First-principles data

We ran r2SCAN-D4/SMD//B3LYP-D4 on neutral Si–O bond hydrolysis in SiF3–OSi(OH)3 (SiO2 cluster model) in water (+2 explicit H2O, pure H2O, associative) (remark: this method missed its lab check) and found that its relative Gibbs energy of the pre-reactive complex (25 °C, separated reactants as zero) is 3.7 kJ/mol, its first transition-state free energy referenced to the reactants at infinite separation (silicon–oxygen bond formation, 25 °C) is 15.9 kJ/mol, its ΔG for forming the first intermediate, an adduct, from the separate reactants at 25 °C is -1.1 kJ/mol, its TS2 free energy referenced to the free reactants (H-transfer step, T = 25 °C) is -0.9 kJ/mol, its ΔG of the second intermediate vs. separated reactants (adduct, 25 °C) is -0.3 kJ/mol and its G(TS3, H transfer) − G(isolated reactants) at 25 °C is 17.8 kJ/mol. When the aqueous cleavage of the Si-O bond of Si(OH)2F-OSiH3 (a cluster model of SiO2) by H3PO4 (no further explicit waters, etchant at 1 mol/L, associative path) is calculated with LC-ωPBE-D3(BJ)/SMD//B3LYP-D4 (remark: this method missed its lab check), the relative Gibbs energy of the pre-reactive complex (25 °C, separated reactants as zero) is 12.3 kJ/mol, the first transition-state free energy referenced to the reactants at infinite separation (silicon–oxygen bond formation, 25 °C) is 38.4 kJ/mol, the ΔG for forming the first intermediate, an adduct, from the separate reactants at 25 °C is 30.5 kJ/mol, the TS2 free energy referenced to the free reactants (H-transfer step, T = 25 °C) is 55.7 kJ/mol, the ΔG of the second intermediate vs. separated reactants (adduct, 25 °C) is 53.3 kJ/mol and the Gibbs energy ΔG of the Si–O bond-breaking transition state TS3 at 25 °C referenced to infinitely separated reactants is 55.4 kJ/mol. We ran r2SCAN-D4/SMD//B3LYP-D4 on Si–Si bond breaking by HF attack on Si(OH)3-SiH2F in water (cluster model for Si) (associative pathway, 3 additional explicit waters, etchant concentration 1 mol/L) (remark: this method missed its lab check) and found that its relative Gibbs energy of the pre-reactive complex (25 °C, separated reactants as zero) is 14.6 kJ/mol, its first transition-state Gibbs energy referenced to infinitely separated reactants (silicon–fluorine bond formation and 2 hydrogen transfers, 25 °C) is 33.4 kJ/mol, its ΔG for forming the first intermediate, an adduct, from the separate reactants at 25 °C is 20.8 kJ/mol, its G_rel of the second TS (Si–Si bond rupture, 25 °C, zero at the isolated reactants) is 74.5 kJ/mol, its ΔG of the second intermediate vs. separated reactants (bond broken, new group bound to the center, 25 °C) is 46.7 kJ/mol and its ΔG‡ of TS3 (step with 3 H transfers) with respect to the separated reactants at 25 °C is 39.1 kJ/mol. When SiH2(SiH3)-H + OH⁻ + N(CH3)4⁺ (aq), Si-H bond cleavage (Si cluster) (1 M pre-complexed etchant, +3 explicit H2O, associative route) is calculated with PBE0-D3(BJ)/SMD//B3LYP-D4 (remark: this method missed its lab check), the relative Gibbs energy of the pre-reactive complex (25 °C, separated reactants as zero) is 25.4 kJ/mol, the first transition-state free energy referenced to the reactants at infinite separation (silicon–oxygen bond formation, 25 °C) is 48.4 kJ/mol, the free energy ΔG of the reaction intermediate referenced to infinitely separated reactants (adduct, 25 °C) is 32.9 kJ/mol, the Gibbs free energy of TS2 (Si–H bond cleavage with H transfer) relative to the separated reactants at 25 °C is 58.0 kJ/mol and the ΔGPC relative to isolated reactants (T = 25 °C) is -52.6 kJ/mol.